Simulation summary

Compound  Symmetry  Method  Remark  net magnetic moment μ [μB/atom]  experiment
Fe3Pt  Pm-3n  GGA-PBE  -  2.2  Fe3Pt (Cu3Au (L1_2) type, ordered, Pm-3m): saturation moment per atom 2.2 μB (extrapolated to 0 K, magnetization)
terbium disulfide  P2₁/c  r²SCAN  4f moments left out  0.0  -
tungsten dibromide dioxide  Cc  optB86b-vdW  -  0.0  -
Cs₂AgNbSe₄  Fddd  HSE  -  0.0  -
YZr₂Nb₂Fe₈  P6/mmm  r²SCAN  the magnetic order is undecided  0.0  -
Y₄NiPbSb₃  Immm  r²SCAN  -  0.0  -
Hf₂TiS₆  P3̄1m  r2SCAN+D4  -  0.0  -
Cs₂SeS₂  Cmc2₁  GGA-PBE  -  0.0  -
Cs₆Cr₅S₈  I4mm  r²SCAN  -  0.0  -
τ-boride Co₂₀Al₃B₆  -  r²SCAN  the magnetic order is undecided  0.8  saturation moment per atom 0.462 μB (tau (Cr23C6 type), per Co atom, extrapolated to 0 K and infinite field)
BiSnI₂  R3̄m  r²SCAN  -  0.0  -
WOI₃  P4₂/mnm  r2SCAN+U+rVV10  -  0.0  -
Pd7Ga3  C2/m  GGA-PBE  -  0.0  -
Rb₄PtC₁₆Cl₆  Cm  r2SCAN+rVV10  -  0.0  -
Li₂CoAlO₄  R3̄m  r²SCAN  -  0.0  -
TlAuTe  P2₁3  GGA-PBEsol  -  0.0  -
K₂HgF₆  Fm3̄m  GGA-PBE  -  0.0  -
chalcopyrite BeSiAs₂  -  GGA-PBE  -  0.0  -
PdRhS₂I₂  C2/m  r2SCAN+rVV10  -  0.0  -
Ta₃Ni₃SiB₂  P6̄2m  r²SCAN  -  0.0  -
Rb₃Ag₂Cl₇  I4/mmm  r2SCAN+rVV10  -  0.0  -
Pd₈PtAs  C2/m  GGA-PBE  -  0.0  -
AlPaMoO₇  R3m  r²SCAN  -  0.0  -
Y₂O₂(TeO₃)  P1̄  GGA-PBE  -  0.0  -